First-principles data

Crystal	Symmetry	System	Method	Remark	Result
tetragonal chromium disilicide	I4/mmm	Ta dopant on a Cr site (Ta$_\text{Cr}$), 1 in 9	PBEsol	-	lattice constant a 3.081 Å; unit cell dimension c 7.564 Å; ⟨d$_{NN}$⟩ (dopant site, 10-fold coordination) 2.558 Å; relative variation of the volume per atom 3.032 %
rhombohedral AgCu$_{3}$Ru$_{4}$	R$\bar{3}$m	-	PET-OMAD-S (machine-learned potential)	-	elastic stiffness c44 80.90 GPa; max. Γ phonon freq. (computed cell) 269.8 cm-1; energy relative to the composition-weighted average of RuCu and RuAg in their R$\bar{3}$m forms 24.02 meV/atom; Poisson's ratio (Voigt–Reuss–Hill average) 0.349; v$_{L}$ (polycrystal) 5.453 km s⁻¹; speed of sound (shear waves, polycrystal) 2.624 km s⁻¹
monoclinic O$_{3}$Sn$_{2}$Zn	C2/m	(100)-oriented surface, 8.9 Å film	PBEsol	-	specific surface energy 0.49 J/m²
monoclinic GeN$_{4}$Si$_{2}$	P2$_{1}$/m	(010)-oriented surface, 4.5 Å film	PET-MAD-S 1.6 (machine-learned potential)	-	specific surface energy 2.84 J/m²
chalcopyrite CGSe	I$\bar{4}$2d	(110)-oriented surface, 8.0 Å film	PBE	-	specific surface energy 0.33 J/m²
rock-salt sodium hydride	-	(001)-oriented surface, 21.5 Å film	PBE	-	IP 4.18 eV
tetragonal Ag$_{2}$Al$_{4}$MoTi	P4/mmm	Ta dopant on a Mo site (Ta$_\text{Mo}$), 1 in 4	PBEsol	-	electronic DOS in a window of about ±0.4 eV centered on the Fermi energy 0.674 states/eV per atom; spin polarization ratio near the Fermi energy 16.45 %; total magnetic moment per cell 6.875 μ_B; maximum spin magnetic moment on a single atom 0.771 μ_B
Hf5C2N3	C2/m	S substituting for N (site 2 of 2), 1 in 9	r²SCAN	-	electronic DOS in a window of about ±0.4 eV centered on the Fermi energy 0.228 states/eV per atom
SrCu2O3	Pmmn	(100) surface, 8.0 Å film	r²SCAN	-	electron affinity χ 4.16 eV
cubic Co$_{2}$Mo	Fd$\bar{3}$m	Cu dopant on a Co site (Cu$_\text{Co}$), 1 in 16	PBEsol	doubtful	total magnetic moment per cell 5.287 μ_B
Zn2AsBr	R3m	(11-20) surface, 6.1 Å film	WC	-	theoretical minimum direct energy gap 1.502 eV
Ta4As3P	C2	Ge substituting for As (site 2 of 2), 1 in 12	r²SCAN	doubtful	substitutional energy 1.14 eV